We ran MACE-MPA-0 (machine-learned potential) on Ni3In in Pm-3m and found that its volume is 13 Å³/atom.